{"compound": "PdInCu", "space_group": "P2_1/m", "method": "MACE-MPA-0 (machine-learned potential)", "formation energy per atom [eV atom⁻¹]": -0.29}
{"compound": "Nb2HfSnS8", "space_group": "P2/m", "method": "vdW-DF-C09", "mean density of states in a window of roughly ±0.4 eV centred on EF [states/eV per atom]": 0.409}
{"compound": "AlGaB2P4", "space_group": "Pm", "method": "PET-OMat-S (machine-learned potential)", "volume per atom [A^3/atom]": 16.1}
{"compound": "AlHf2", "space_group": "P6_3/mmc", "method": "MS0", "mean density of states in a window of roughly ±0.2 eV centred on EF [states/eV per atom]": 0.796}